formula, symmetry, theory, mean nearest-neighbour (NN) distance of scandium for a coordination number of 8 [angstrom]
wolframite-type scandium tantalate, -, PBEsol, 2.385
ordered ScTa0.5Nb0.5O4, P2, PBEsol, 2.381